According to HSE06, an N atom (bonded to 1 H at 1.01 Å and 2 Si at 1.71 Å; 5.5 Å into the amorphous Si3N4 from the interface at the Ga face (0001) of GaN) in a stack of Si3N4 on the polar faces of GaN (remark: one small model of the interface) has an intrinsic-atomic-orbital (IAO) charge of N (ground state) of -1.04 e.
At the r2SCAN+rVV10 level, Hf(NMe2)4 adsorbed on amorphous Si3N4 with 4.3 NH2 and 4.3 NH per nm² (coverage 0.86 per nm², intact) (remark: one small patch, and a learned potential made the glass; the surface is metastable, as it has a lower form; a bond of the surface opens) shows a deformation energy of the surface of 2.72 eV, a deformation energy of the adsorbate of 1.58 eV, an interaction energy of the deformed adsorbate and surface of -5.96 eV and a nonlocal dispersion term of the adsorption energy of -0.83 eV.
According to r2SCAN-D4/SMD//B3LYP-D4, the aqueous cleavage of the Si-O bond of Si(CH3)2F-OSiH3 (a cluster model of a low-k organosilicate) by acid hydrolysis with H3O⁺ (3 further explicit waters, etchant at 1 mol/L, associative path) (remark: this method missed its lab check; the change with temperature is unreliable; probably too high, as the hydronium must stay beside the bond) has a log10 of the Eyring rate per bond in s⁻¹ (80 °C, 1 mol/L of etchant) of -2.8 and a log10 of the Eyring rate per bond in s⁻¹ (160 °C, 1 mol/L of etchant) of -1.7.
At the harmonic transition-state theory on optB88-vdW//rev-vdW-DF2 level, the reaction Cu(Me-amd)* → Cu(CH3NC(CH3)NCH2)* + H* on Cu(111) (Me-amd: N,N'-dimethylacetamidinate) (remark: the same calculation in rev-vdW-DF2 missed its lab check on barriers) shows a log10 of the forward rate constant in s⁻¹ (200 °C) of 3.9, a log10 of the forward rate constant in s⁻¹ (300 °C) of 5.6, a log10 of the forward rate constant in s⁻¹ (400 °C) of 6.8, a log10 of the backward rate constant in s⁻¹ (300 °C, per site at unit coverages) of 10.2 and a log10 of the reaction probability per collision from the gas (300 °C) of 0.0.